Calculated properties

formula & space group & system & theory & remark & result \\
\hline
diamond cubic Si & Fd-3m & Sb on Si's site next to Sb on Si's site, net spin 0 μB at charge +2 and 1 μB at charge +1 & DD-r²SCAN & the pair isn't bound at some charges; depends on the cell's size; such values missed their lab check & relaxation energy (charge +2, from the geometry of charge +1) 0.01 eV; Huang Rhys factor (charge +2, from the geometry of charge +1) 0.54; effective phonon energy (charge +2, along the +2/+1 configuration coordinate) 26 meV; relaxation energy (charge +1, from the geometry of charge +2) 0.01 eV; Huang Rhys factor (charge +1, from the geometry of charge +2) 0.52; effective phonon energy (charge +1, along the +2/+1 configuration coordinate) 23 meV \\
molybdenite (moly disulfide) & P6_3/mmc, hexagonal & S-site F next to S-site O, 2H polytype, at the measured lattice, charge -1, Cs symmetry, local vibrational mode: the highest of 4 & r²SCAN & - & share of the mode's kinetic energy (on the defect's O) 0.76; share of the mode's kinetic energy (on a Mo 1.99 Å from the defect's O) 0.10; share of the mode's kinetic energy (on a Mo 2.07 Å from the defect's O) 0.03; share of the mode's kinetic energy (on a Mo 2.06 Å from the defect's O) 0.03; angle of the motion from the c axis (for the defect's O) 19 degrees \\
fcc cobalt metal & - & substitutional Ge & PBEsol & the same calculation in RPBE missed its lab check & isotropic principal value of the elastic dipole (positive if it expands the crystal) 2.7 eV \\
amorphous Ga-Zn-O with Ga:Zn = 1:1 & - & O atom (bonded to 2 Ga and 2 Zn at 1.87 to 2.21 Å), sample 8, generated by quenching, no defect introduced & LAK on r²SCAN geometries & such values missed their lab check; a learned potential made the glass; the sign means little, as η is near 1 & quadrupole coupling C_Q of ¹⁷O 1.99 MHz \\
dissociation of adsorbed SiH2I2 into adsorbed SiHI2 and adsorbed H on Ni-terminated δ-Ni2Si(100), axes ordered b < a < c, at a PF3 precoverage of 2.9 nm⁻² & - & cell cross-section 1.05 nm^2 & harmonic transition-state theory on rev-vdW-DF2 & this method missed its lab check on clean surfaces' barriers; the layer rearranges into a higher form than its reference, and a lower one may exist; a pose with a barely broken bond is lower; an adsorbate has partly split; an adsorbed state may be short-lived; it may split as it lands & log10 of the forward rate constant in s⁻¹ (200 °C) 13.0; log10 of the forward rate constant in s⁻¹ (300 °C) 13.1; log10 of the forward rate constant in s⁻¹ (400 °C) 13.1 \\
one tin atom incorporated on the silicon sublattice of ScSi at 0.4 Å below the scandium-terminated (010) face & - & axes c < a < b & r²SCAN+rVV10 on rescaled rev-vdW-DF2 geometries & the same calculation in rev-vdW-DF2 missed its lab check on pure metals; reference state: run without spin, though it may be magnetic & segregation energy (from the like site 5.4 Å deep, negative if this site is favored) -0.58 eV \\
rhombohedral barium metatitanate & R3m, rhombohedral & Ti-site Ta, at the chemical-potential limit giving the lowest formation energy, Δμ(Ta) = 0 eV, Δμ(Ti) = -0.67 eV (elemental references) & r²SCAN with HSE06 band edges + a polaron self-interaction correction & not checked against measurements & formation energy with Fermi level at valence band top (charge 0) 0.10 eV \\
AlAs (aluminium arsenide) & F-43m, cubic & tensile axis [111], superimposed isotropic tension held at 2 GPa, remaining stresses relaxed, with the hydrostatically expanded crystal as the stress and strain reference & r²SCAN & - & distance between the Al-As neighbours that the load stretches most (at 12.5% tensile strain) 2.757 Å; distance between the Al-As neighbours that the load stretches most (at 15% tensile strain) 2.845 Å; distance between the Al-As neighbours that the load stretches most (at 17.5% tensile strain) 2.946 Å \\
gas-phase ion-pair formation e⁻ + Ti(NMe2)(OH) → Ti(OH)⁻ + NMe2⁺ (rearranged) + e⁻ & - & - & CCSD(T)//ωB97X-D3(BJ) & not checked against measurements & thermochemical threshold energy at 0 K 8.72 eV \\
amorphous In-Zn-O with In:Zn = 2:1 & - & O atom (bonded to 4 In; 2.98 Å from the defect) at interstitial H (charge +1; as a hydroxyl; nearest metals In at 2.6 Å, In at 2.7 Å, In at 2.8 Å, In at 2.9 Å and In at 3.0 Å) & r²SCAN & not checked against measurements; a learned potential made the glass; without the cell's charged background, about 0.2 eV higher per unit of positive charge; with the core hole its sign may differ & initial-state O 1s binding-energy shift (relative to its element's mean in the defect-free film) 0.64 eV; initial-state O 1s binding-energy shift (relative to the same atom without the defect) 0.14 eV \\
In-Ga-Zn oxide (amorphous, 2:1:3 metal atomic ratio) & - & O atom (neighbours In at 2.03 Å (which has 6 O), In at 2.19 Å (6 O), In at 2.20 Å (6 O), In at 2.35 Å (5 O)), non-defective cell, melt-quench realization 2, spectrum broadened by 1 eV, photon energies calibrated using the experimental ZnO peak & r²SCAN with a full core hole & such values missed their lab check; a learned potential made the glass & onset of the O K-edge absorption (where the cross-section reaches 0.25 Mb) 531.70 eV; centroid of the O K-edge absorption (over 528 to 548 eV) 538.31 eV; peak energy of the O K-edge absorption (1st of 3 peaks) 533.2 eV; peak energy of the O K-edge absorption (2nd of 3 peaks) 536.8 eV; peak energy of the O K-edge absorption (3rd of 3 peaks) 540.2 eV \\
c-boron nitride & - & Br interstitial migration, path: the lowest for long-range travel, charge -1 & HSE06 & a rival form or path lies close; not checked against measurements & lowest principal value of the saddle's elastic dipole less the ground state's orientation average (positive if it expands the crystal) -16.7 eV; middle principal value of the saddle's elastic dipole less the ground state's orientation average (positive if it expands the crystal) -9.5 eV; highest principal value of the saddle's elastic dipole less the ground state's orientation average (positive if it expands the crystal) 8.4 eV \\
cubic indium monophosphide & F-43m, cubic & In-on-P antisite defect, charge +3, spin 1/2, about Cs symmetry, nucleus: In with 4 P at 2.54 to 2.58 Å, 6.51 Å from the atom with the most spin, mean of 2 alike & r²SCAN on HSE06 geometries & this charge is never the stable one & net spin on the atom (in its Voronoi cell) 0.005 electrons \\
the gas-phase oxidative addition Ru(cod)(CO)2 + Si2H6 → Ru(SiH3)2(cod)(CO)2 & - & cod: 1,5-cyclooctadiene & PBE0-D3(BJ)//ωB97X-D3(BJ) & the same calculation in ωB97M-V missed its lab check on transition metals' reaction enthalpies & reaction enthalpy at 298 K -164.0 kJ/mol \\
a-HfO2, initially bare, with O swapped for 2 F at 10.0 nm⁻² & - & recoil ejection of HfF from the surface, single trajectory, E_recoil = 18.36 eV, HfF with its bridging ligands kicked collectively along the outward normal, 3 Hf–O + 2 Hf–F + 1 F–Hf bonds to the surface, Hf depth 3.39 Å below the top atom, cell area 1.19 nm², 0 K, leaving fragment = kicked atoms + ligands still attached − any lost & r²SCAN molecular dynamics & may be off, as the trajectory didn't conserve energy well; a learned potential made the glass & greatest force pulling the departing fragment back 7.72 eV/Å; rise of the departing fragment at the greatest force 1.10 Å \\
gas-phase formation of Cu(CH3) and Ga(CH3)2Cl from CuCl and Ga(CH3)3 via ligand exchange & - & - & ωB97X-D3(BJ) & - & Cu-C distance (new bond in the first product) 1.91 Å; Cu-C Mayer bond order (new bond in the first product) 1.11; Hirshfeld charge on the Cu in the first product 0.27 e; Ga-Cl distance (new bond in the second product) 2.17 Å; Ga-Cl Mayer bond order (new bond in the second product) 1.04; Hirshfeld charge on the Ga in the second product 0.53 e \\
N diffusion along the coincidence interface of Ru(0001) with N-terminated TiN(111) & - & matched at 16:13 surface cells, rotated by 13.9°, TiN strained by 0.3% and 0.3% & RPBE & the same calculation in r2SCAN missed its lab check; an idealized interface; some host atoms leave their sites in the lowest form & energy of the interstitial N above the most stable state of N there 0.00 eV \\
formation of Ru(CO)3* and CO* from Ru(CO)4* on the (0001) facet of Ru already carrying 3.9 CO* per nm² & - & cell cross-section 1.02 nm^2 & RPBE//rev-vdW-DF2 & the barrier may be far too high, as the top wasn't joined to the reactant; no saddle, as the path falls straight to the products; the top lies below the separated reactants or products & energy of the proposed path's top relative to the gas-phase reactant -1.76 eV \\
interstitial H at the interface between SiO2 and Si0.5Ge0.5(001) strained to the Si lattice & - & on the a-SiO2 side, 0.6 Å from interface 1, bonds to Si: 2 at charge +1, 1 at charge -1 & HSE06 & one site in one model; its rebonding leaves an atom further out short of a bond & net spin moment (charge state 0) 1 μB; length of the H atom's shortest bond, to Si (charge state 0) 1.493 Å; intrinsic atomic orbital (IAO) charge of the H atom (charge state 0) -0.09 e; largest Hirshfeld spin of one atom, on Ge (charge state 0) 0.45 μB \\
RuCl2(CO)3* + H* → RuCl(CO)3* + HCl* at the Al-terminated (100) facet of RuAl with 13.0 H per nm² already preadsorbed & - & cell cross-section 1.07 nm^2 & r²SCAN+rVV10//rev-vdW-DF2 & the same calculation in rev-vdW-DF2 missed its lab check on clean surfaces' barriers; the layer rearranges into a higher form than its reference, and a lower one may exist; it may split as it lands; only an estimate, as no saddle converged & activation barrier from the separately adsorbed reactants 2.64 eV \\
IrAl & Pm-3m, cubic & vacancy-mediated migration of Si, substitutional on the Ir site, paired with V_Ir & r²SCAN & this method missed its lab check; the ideal crystal is unstable in this method; an upper bound & activation energy of diffusion at a fixed vacancy concentration 3.80 eV \\
AlSb (F-43m) with Ge replacing 1.56% of the Sb atoms (2.7×10²⁰ cm⁻³) & - & periodic dopant array, charge state q = 0, cell fixed to the undoped r2SCAN+rVV10 lattice, no SOC & r²SCAN & not checked against measurements & number of free holes per dopant 1 \\
single interstitial Ir atom in a-Si2N2O & - & q = 0, mean over supercells & r²SCAN+rVV10 on r²SCAN geometries & not checked against measurements; a learned potential made the glass; the guest binds to a flaw of the glass in some cells & barrier to migrate 10 Å from its lowest site 3.57 eV \\
amorphous Ga-Zn oxide (Ga:Zn = 2:1) & - & Zn atom (bonded to 3 O at 1.91 to 1.96 Å), defect-free, quenched sample 4 & r²SCAN with semicore states & such values missed their lab check; a learned potential made the glass & quadrupole coupling C_Q of ⁶⁷Zn 45.1 MHz \\
thermal ALD of RhAl on Al/Rh-terminated RhAl(110) from Rh(acac)(CO)2, then Al(C2H5)3 & - & doses: 10 Pa for 2 s then 100 Pa for 10 s, with 5 s purges, acac: acetylacetonate & a mean-field microkinetic model on RPBE//rev-vdW-DF2 (worse than guessing on published processes) & this model missed its lab check; the model has no sink for the precursor's carbon, so any that stays limits growth; saturation is unsure, as dense layers rebuild the surface; no growth of RhAl, with solid Al2O3 favoured; that may be false, as this functional puts deposition too far uphill & net Al growth per cycle (300 °C) 0.00 atoms/nm²; net Rh growth per cycle (300 °C) 0.0076 atoms/nm²; net Al growth per cycle (400 °C) 0.0095 atoms/nm²; net Rh growth per cycle (400 °C) 0.0073 atoms/nm² \\
gaseous Sc(vinyl)3 & - & name: trivinylscandium & ωB97M-V//ωB97X-D3(BJ) & - & C 2p share of the orbital emptied by vertical ionization 64 %; Sc 3d share of the orbital emptied by vertical ionization 12 %; H 1s share of the orbital emptied by vertical ionization 10 %; C 2s share of the orbital emptied by vertical ionization 9 %; root-mean-square radius of the orbital emptied by vertical ionization 1.8 Å \\
α-gallium mononitride & - & Ga-site Sr, charge 0, spin 1/2, about Cs symmetry, nucleus: Ga with 4 N at 1.92 to 1.96 Å, 1.96 Å from the atom with the most spin, mean of 2 alike & HSE06 & the isotropic part lacks core polarization & principal ⁶⁹Ga hyperfine value (smallest in size) -83.3 MHz; principal ⁶⁹Ga hyperfine value (middle in size) -84.6 MHz; principal ⁶⁹Ga hyperfine value (largest in size) -87.7 MHz \\
Ni/Cu(110) (single adatom, 1.5% biaxial tensile strain) & - & - & r²SCAN+rVV10 & the adatom is metastable, as it's lower once it enters or rearranges the surface & energy change on exchange with a surface atom -0.185 eV \\
Si-O bond cleavage in Si(OH)F2-OH by HF in aqueous solution & - & plus 3 explicit H2O, etchant conc. 1 M, proceeding associatively on a path other than the lowest found & PBE0-D3(BJ)/SMD//B3LYP-D4 & this method missed its lab check; the vibrations don't confirm a saddle & Gibbs energy barrier at 25 °C (largest rise from the reactants or any minimum reached first) 43.5 kJ/mol \\
In-Ga-Zn oxide (amorphous, 5:1:3 metal atomic ratio) & - & O atom (neighbours Ga at 1.84 Å (which has 4 O), Zn at 1.94 Å (4 O), Zn at 2.20 Å (5 O), Zn at 2.40 Å (5 O); 3.26 Å from the defect) at an O vacancy (charge +2; the missing O was bonded to 2 In and 2 Zn; nearest metals Zn at 2.4 Å, In at 2.6 Å, Zn at 2.6 Å, In at 2.7 Å and In at 3.3 Å), 1 eV line broadening, absolute energy scale set by the measured peak of ZnO & r²SCAN with half a core hole & not checked against measurements; a learned potential made the glass; includes a lasting rearrangement of the glass & peak cross-section of the O K-edge absorption (1st of 2 peaks) 1.09 Mb; peak cross-section of the O K-edge absorption (2nd of 2 peaks) 1.06 Mb \\
O vacancy near the interface of amorphous Al2O3 on single-layer MoS2 & - & interface 1, depth 3.7 Å into a-Al2O3, 3 aluminum neighbors & HISS & one site in one model; one charge is only metastable; not converged with the cell's size; the same calculation in HSE06 missed its lab check & transition level above valence band of monolayer MoS2 (+1/0) 2.82 eV \\
reaction Ir(MeCp)(cod)* → Ir(cyclo[CCH2CH2CHCHCH2CH2CH])(MeCp)* + H* on Ir(111) precovered with 5.6 CO per nm² & - & 1.61 nm² cell, cod: 1,5-cyclooctadiene & RPBE//rev-vdW-DF2 & the clean surface's value is doubtful & energy of the transition state less that on the clean surface, both relative to the gas 0.41 eV \\